lithium silver tantalum oxide (LiAgTa2O6) in R32, no. 155
functional: MACE-MPA-0 (machine-learned potential)
remark: doubtful: the cell and its end members may not have kept one structure
E_mix (ref. AgTaO3 and LiTaO3, both R-3c): 15.04 meV atom⁻¹